When Nb2Ta2TiHfC6 (P3m1, #156) ((1,1) superlattice) is calculated with PET-OMat-S (machine-learned potential), the bulk modulus is 275 GPa.
When Ru6ScZrC2 (P4/mmm, #123) ((1,1) superlattice) is calculated with PBEsol, the calculated band gap is 0.00 eV.
We ran r2SCAN on BiAg2Li4Sb (P-4m2, #115) ((1,1) superlattice) and found that its volume is 18.7 Å³/atom.
We ran HSE03 on a nanosheet of MoS2 (parallel-stacked bilayer, S on top of S) and found that its calculated band gap is 2.00 eV.
We ran LAK on rock-salt ZrN and found that its calculated band gap is 0.00 eV. Measurements on it find a band gap of 0 eV (NaCl type, a metal, no gap).
We ran PBEsol on Nb2NO (R-3m, #166) and found that its formation energy is -1.42 eV/atom.
We ran PBE+D4 on a nanosheet of BiSbSe3 (parallel-stacked bilayer with Se directly above non-interfacial Se) (remark: doubtful) and found that its ionization potential is 5.33 eV.
We ran PBEsol on ScEr (P-6m2, #187) and found that its density of states within about 0.4 eV of the Fermi level is 4.191 states/eV per atom, its spin polarisation near the Fermi level is -65.96 % and its largest spin moment on one atom is 2.394 μB.
We ran PBE+D2 on a nanosheet of ZrCl (remark: doubtful: it includes the strain energy of another functional's geometry) and found that its formation energy is -1.31 eV/atom.
When ZrHf3Si2N2 (Pm, #6) is calculated with LAK (remark: doubtful: it includes the strain energy of another functional's geometry), the formation energy is -1.03 eV/atom.
When Zn2SeTe (P3m1) is calculated with PET-OMat-S (machine-learned potential), the volume is 26.6 Å³/atom.
When Ti2Hf2CN (P2, #3) ((2,2) superlattice) is calculated with PBEsol, the density is 9.285 g/cm³, the mean distance to the nearest neighbour is 2.132 Å, the lattice constant a is 5.489 Å, the lattice constant b is 6.115 Å, the lattice constant c is 5.502 Å and the β of the conventional cell is 112.0 °.
When a nanosheet of Ti2Te2P is calculated with SCAN, the work function is 5.01 eV.
When ReTiS2TeSe (P3m1, #156) ((1,1) superlattice) is calculated with rev-vdW-DF2, the density is 6.640 g/cm³, the mean distance to the nearest neighbour is 2.492 Å, the lattice constant a is 3.411 Å, the lattice constant c is 12.53 Å, the mean distance from Te to its 3 nearest neighbours is 2.790 Å and the mean distance from Se to its 3 nearest neighbours is 2.536 Å.
We ran optB88-vdW on Sn2Pb2S2TeSe (Pc, #7) ((2,2) superlattice) (remark: doubtful) and found that its electron effective mass is 0.18 m_e.
We ran LDA on NaInO (P4/mmm, #123) and found that its density of states within about 0.4 eV of the Fermi level is 0.238 states/eV per atom.
When Li4TeSeO6 (P1) (2 + 2 superlattice) is calculated with WC (remark: doubtful: it includes the strain energy of another functional's geometry), the formation energy is -1.56 eV/atom.
When PtTeSe (P3m1) is calculated with PBEsol, the volume is 21.8 Å³/atom.
When a nanosheet of TaS2 (double layer, interlayer rotation 180°, S–S eclipsed across the interface) is calculated with LDA (VWN), the density of states within about 0.2 eV of the Fermi level is 0.754 states/eV per atom.
We ran RPBE on VSnS4 (P-3m1) and found that its magnetic moment is 0.17 μB/atom.
We ran r2SCAN on W3Mo (P2/m) and found that its density of states within about 0.4 eV of the Fermi level is 0.462 states/eV per atom.
We ran PBE on Cu2CeSiGe (I4mm, #107) and found that its density of states within about 0.4 eV of the Fermi level is 1.161 states/eV per atom, its spin polarisation near the Fermi level is 45.17 % and its largest spin moment on one atom is 0.435 μB.
When a nanosheet of WSe2 (double layer, interlayer rotation 180°, Se–Se eclipsed across the interface) is calculated with PW91, the electron affinity is 3.54 eV.
We ran PBE on WNb (Pm-3m, #221) ((1,1) superlattice) and found that its density of states within about 0.4 eV of the Fermi level is 0.671 states/eV per atom.